Simulation summary

formula	space group	case	method	result
Cu4 Si1	I4/m	-1% [110] uniaxial strain	DFT (LDA)	density of electronic states g(E) within roughly 0.2 eV on either side of the Fermi level 0.257 states/eV per atom
Cd4HgS4Te	Cm	+0.8% biaxial strain in the (001) plane	Stillinger-Weber (force field)	E(ε) − E(0) 1.112 meV/atom; mean in-plane stress (negative in compression) 0.853 GPa
Fe1 P4 Ru1	P2/m	(001) biaxial strain, ε = +1%	MACE-MPA-0 (machine-learned potential)	volume 14 Å3/atom
Hf2O3	C2/m	-	DFT (r2SCAN)	density of electronic states g(E) within roughly 0.2 eV on either side of the Fermi level 0.322 states/eV per atom
W2VS3Se3	Cm	-3% biaxial strain in the (100) plane	rev-vdW-DF2	volume 18 Å3/atom
Al1 In2 N2 P1	P3m1	shear strain of +2.25% between the [112̄0] and [11̄00] directions	SevenNet-l3i5 (machine-learned potential)	E(ε) − E(0) 0.884 meV/atom; shear stress 0.763 GPa
Ba4 Mg3 Zn1	P4/mmm	-	DFT (r2SCAN)	density of electronic states g(E) within roughly 0.2 eV on either side of the Fermi level 0.812 states/eV per atom
Ga4 S3 Se1	Cm	-	MGGAC	orientationally averaged effective hole mass (harmonic average) 0.479 mₑ